Simulation summary

IrNi2Cu2Al5 in Cm, -2% biaxial strain in the (001) plane
functional: PBE
density of states N(E) averaged over approximately E$_F$ ± 0.2 eV: 0.366 states/eV per atom
E$_{strained}$ − E$_{unstrained}$: 9.906 meV/atom
average in-plane stress (σ$_{xx}$ + σ$_{yy}$)/2 (tensile > 0): -5.771 GPa

Cs$_2$LiBiCl$_6$ (cesium lithium bismuth chloride) in P4/mmm
functional: PBEsol+D3(BJ)
calculated band-gap energy: 0.93 eV

ZrC (zirconium carbide) in P6$_3$/mmc, P63/mmc symmetry prior to optimization
functional: PBE
ΔH$_f$: -0.76 eV/atom
expt.: ZrC (B1, Fm-3m): formation enthalpy -196.6 kJ/mol (298 K)

Nb-Mo compound NbMo in Pm$\bar{3}$m, constrained to the TaNb lattice
functional: PBEsol
density of states N(E) averaged over approximately E$_F$ ± 0.2 eV: 0.679 states/eV per atom
average v$_F$: 7.309 10⁵ m/s

Ge$_2$Se$_3$Sn in P$\bar{3}$m1, -0.5% isotropic strain within the (0001) plane
functional: MACE-MPA-0 (machine-learned potential)
atomic volume: 24.1 Å³ per atom

Co2CS in Pmn21, -1.5% biaxial strain in the (010) plane, other dimensions held
functional: LDA
density of states N(E) averaged over approximately E$_F$ ± 0.2 eV: 0.735 states/eV per atom

Hf$_2$NbO$_6$ (hafnium niobium oxide) in P$\bar{3}$m1, -1.5% uniaxial deformation along [1$\bar{1}$00]
functional: PET-OMAD-S (machine-learned potential)
E$_{strained}$ − E$_{unstrained}$: 1.644 meV/atom
longitudinal stress in uniaxial tension (+) or compression (−): -3.399 GPa

SiGe in Cm, -3% uniaxial strain along [100]
functional: HSE06@PBE
calculated band-gap energy: 0.57 eV
expt.: Si0.5Ge0.5 (alloy, amorphous): optical gap 1.43 eV (film, hydrogenated a-Si,Ge:H, about 50 at.% Ge, magnetron sputtered, Tauc plot)

ZnGeN2 in P-6m2, at 6 GPa
functional: LDA
remark: doubtful
density of states N(E) averaged over approximately E$_F$ ± 0.2 eV: 0.269 states/eV per atom

beta-Ge$_3$N$_4$ in P6$_3$/m, +3% isotropic strain within the (0001) plane
functional: PBE
a: 8.373 angstrom
c-axis length: 3.080 angstrom
density: 4.865 g/cm³
⟨d$_{NN}$⟩: 1.873 angstrom
distance from nitrogen to the closest atom in its first coordination shell: 1.870 angstrom
largest N–ligand distance in the first coordination shell: 1.907 angstrom
expt.: unstrained Ge3N4 (rhombohedral, R-3): density 5.25 g/cm³ (pycnometry); unstrained Ge3N4 (β, P63/m): a = 8.028, c = 3.077 Å

O$_6$Si$_2$Sn in C222, [010] axis strained by +3%, remaining dimensions unchanged
functional: PBEsol
⟨d$_{NN}$⟩: 1.660 angstrom
distance from oxygen to the closest atom in its first coordination shell: 1.622 angstrom
largest O–ligand distance in the first coordination shell: 1.629 angstrom

In$_2$SSe in P$\bar{3}$m1
functional: PBE+D3
atomic volume: 28.5 Å³ per atom

Hf$_2$SSe$_4$Te$_3$Zr$_2$, nanosheet, uniaxial Δa/a$_0$ = +2% at fixed transverse dimensions, with a the shortest lattice vector
functional: PBEsol
E$_{strained}$ − E$_{unstrained}$: 2.936 meV/atom
2D uniaxial stress σ (positive in tension): 1.164 N/m

Cd$_4$SeTe$_3$ in I$\bar{4}$2m
functional: r2SCAN
hole effective mass (harmonic mean over directions): 0.210 m0

FeBiI (iron bismuth iodide) in Pmn2$_1$, -2.25% uniaxial deformation along [001]
functional: PET-OMat-S (machine-learned potential)
E$_{strained}$ − E$_{unstrained}$: 3.976 meV/atom
longitudinal stress in uniaxial tension (+) or compression (−): -2.090 GPa

AlBN$_2$ in P$\bar{4}$m2
functional: PBE
remark: without LO-TO splitting
ω$_{max}$(Γ): 927 cm^-1

BaFe$_2$ZrO$_6$ (barium iron zirconium oxide) in P4/mmm
functional: r2SCAN
calculated band-gap energy: 0.00 eV

SnVS$_4$ (tin vanadium sulfide) in P$\bar{6}$m2
functional: WC
remark: doubtful: it includes the strain energy of another functional's geometry
ΔH$_f$: -0.59 eV/atom

Mg4S2SeTe in P2/m
functional: HSE06@PBE
calculated band-gap energy: 1.53 eV

TiPt$_2$CoSi$_4$ (titanium platinum cobalt silicide) in Pm, +1.5% uniaxial deformation along [010]
functional: PBE
a: 5.432 angstrom
lattice parameter b: 3.543 angstrom
c-axis length: 6.121 angstrom
density: 8.588 g/cm³
⟨d$_{NN}$⟩: 2.408 angstrom
distance from cobalt to the closest atom in its first coordination shell: 2.331 angstrom

HfSe$_2$Te$_2$Zr in Pm
functional: optB88-vdW
density of states N(E) averaged over approximately E$_F$ ± 0.2 eV: 0.147 states/eV per atom

ClSbTa in P3m1, at 6 GPa
functional: PBE+D3(BJ)
a: 3.092 angstrom
c-axis length: 7.120 angstrom
density: 9.524 g/cm³
⟨d$_{NN}$⟩: 2.645 angstrom
distance from antimony to the closest atom in its first coordination shell: 2.934 angstrom
largest Sb–ligand distance in the first coordination shell: 3.092 angstrom

CN$_3$Ti$_3$V in Amm2
functional: MACE-MPA-0 (machine-learned potential)
lowest optical phonon frequency at Γ (imaginary shown as negative): 153.4 cm^-1

CP$_2$V$_4$ in P$\bar{6}$2m, -1.5% uniaxial deformation along [11$\bar{2}$0]
functional: PET-OMAD-S (machine-learned potential)
E$_{strained}$ − E$_{unstrained}$: 2.263 meV/atom
longitudinal stress in uniaxial tension (+) or compression (−): -4.253 GPa